[r2SCAN+rVV10] CaCl2-type RuO2: formation energy from the elements = -1.26 eV per atom; vs experimental value: RuO2 (P42/mnm): formation enthalpy = -72.8 kcal/mol (298 K)
[hybrid DFT (HSE06)] Ir2HfLa in P4/mmm: formation energy from the elements = -0.86 eV per atom
[DFT (PBEsol)] Al3Ga2Hf in P-4m2 (remark: doubtful: the cell is unstable against strain in DFT): C11 = 145.0 GPa, C12 = 36.66 GPa, C13 = 67.04 GPa, C33 = 189.6 GPa, C44 = -26.60 GPa
[DFT (r2SCAN)] Rb2K2AuICl2 in P2/m: average bond length from Rb to its 6 closest atoms = 3.389 Å, average bond length from K to its 6 closest atoms = 3.387 Å
[SevenNet-l3i5 (machine-learned potential)] Sn8PtIr3 in Pm-3m (remark: without LO-TO splitting): highest-frequency Γ mode without LO–TO splitting = 131 cm-1
[PBE0] Na2MnSnS4 in I-4, +3% biaxial strain in the (001) plane, other dimensions held: magnetic moment per atom = 0.00 μB/atom
[DFT (PBEsol)] Al3GaSi2O10 in Pnn2 (remark: doubtful): hole effective mass (harmonic mean over directions) = 3.679 mₑ
[r2SCAN+rVV10] LiPtGa in P63/mmc, on the lattice of ZrPtGa: theoretical band-gap energy = 0.00 eV
[DFT (r2SCAN)] YMnIrGe2 in F222: V/N = 17.5 Å^3/atom
[rVV10] H2Cl3 in Fdd2 (remark: doubtful: the k-mesh, or the interpolation on it, may be too coarse): average distance from each atom to its closest neighbor = 1.710 Å, lattice parameter a = 2.353 Å, mean distance d_avg of the 2 nearest atoms from the Cl site = 2.353 Å
[DFT (r2SCAN)] NbZrSiC in P-6m2: theoretical density = 6.218 g/cm^3, average distance from each atom to its closest neighbor = 2.377 Å, lattice parameter a = 3.266 Å, lattice parameter c = 12.96 Å, mean distance d_avg of the 12 nearest atoms from the Si site = 3.003 Å
[DFT-LDA] MoAl in Fd-3m: lowest ω_opt(Γ) (< 0 if imaginary) = 193.7 cm-1